Crystal & Theory & Remark & Result \\
\hline
MgGa₂O₄ (001) with a Ru (0001) overlayer & r2SCAN+rVV10 & this method failed a lab check: a work of adhesion's change between two substrates & work of separation W_sep 1.31 J m⁻²; Wad (capped at 2γ_metal) 1.31 J m⁻²; equilibrium wetting angle θeq 127 ° \\
MoS₂ (0001) [P6₃/mmc]/MoO₃ (100) [Pnma] interface & r2SCAN+rVV10 with HSE06 band edges & - & valence band lineup (film measured from the substrate) 2.83 eV; conduction band lineup (film measured from the substrate) 1.07 eV \\
Nb₃Si (100) [P4₂/n] grown on HfZrO₄ (001) [P1̄] [baddeleyite (001)] & r2SCAN+rVV10 & - & closest atomic contact across the interface 2.08 Å; interface dipole -0.323 eV \\
Fm-3m MgO(100) on P-3m1 CaMg2As2(10-11) & r2SCAN+rVV10 with HSE06 band edges & - & valence band lineup (film measured from the substrate) -3.16 eV; conduction band lineup (film measured from the substrate) 1.69 eV \\
In0.5625Al0.0625Ga0.375As/In0.125Al0.3125Ga0.5625As0.1875Sb0.8125 on InP(001) & HSE06 + SOC & - & conduction band lineup (second layer measured from the first layer) 0.908 eV; valence band lineup (first layer measured from the second layer) -0.657 eV; calculated band gap of the first layer 0.691 eV; calculated band gap of the second layer 0.943 eV \\
Pna21 MgGeN2(010) on F-43m BN(110) & r2SCAN+rVV10 with HSE06 band edges & - & valence band lineup (film measured from the substrate) -0.336 eV; conduction band lineup (film measured from the substrate) -1.96 eV \\
Pbcn FeAl3Si2(001) on P4/nmm LaOBr(001) & r2SCAN+rVV10 & this method failed a lab check: work of separation & work of separation W_sep 0.292 J m⁻² \\
Fm-3m Pt(100) on Pm-3m CsCl(110) & r2SCAN+rVV10 with HSE06 band edges & this method failed a lab check: a barrier's change between two metals on one substrate & n-SBH 2.95 eV; p-SBH 3.64 eV \\